According to DD-PBE0 on HSE06 geometries, the Co-B pair (Co_i–B_Si) in diamond cubic silicon (No. 227) (charge 0, spin 1, about C3v symmetry, nucleus: Co with 1 B at 2.17 Å and 9 Si at 2.44 to 2.79 Å, part of the defect and with the most spin) has a site spin magnetisation (Voronoi-cell integration) of 1.577 electrons.
At the r²SCAN on HSE06 geometries level, As on Si's site next to N on C's site in 4H-SiC (P63mc) (4H polytype, charge +1, spin 1/2, on the hexagonal site of C and the quasi-cubic site of Si, about Cs symmetry, nucleus: C with 4 Si at 1.88 to 1.89 Å, 4.69 Å from the atom with the most spin) shows a site spin magnetisation (Voronoi-cell integration) of 0.017 electrons.
According to HSE06, the N-Al pair (N_O–Al_Hf) in monoclinic hafnium oxide (charge +3, spin 1/2, on the O site with 3 Hf at a mean 2.08 Å, about C1 symmetry, nucleus: Hf with 6 O at 2.00 to 2.24 Å and 1 N at 2.84 Å, 2.84 Å from the atom with the most spin) has a site spin magnetisation (Voronoi-cell integration) of 0.011 electrons and a d contribution to the site's PAW-sphere spin magnetisation of 0.009 electrons.